formula	symmetry	theory	energy of formation [eV/atom]
cubic tungsten (W)	Im-3m, No. 229	DFT-PBE	0.00
rhombohedral Sr3MgCoO6	R-3c, No. 167	r2SCAN+U	-2.59
orthorhombic NbI2Br3	Pmmn, No. 59	HSE06+D3	-0.64
LiNiVF7	C2	PBE+U	-2.89